compound; symmetry; system; method; remark; formation energy [eV]
TiCo₂Ni; P4/mmm; V_{Co}×, 32-atom cell, from the pure elements; DFT (PBEsol); -; 1.96
ordered Ta₀.₆Nb₀.₄W; P2/m; Nb_{W}× (next to 2 Nb, 2 Ta and 4 W), 40-atom cell, from the pure elements; rev-vdW-DF2; doubtful: it includes the strain energy of another functional's geometry; 0.14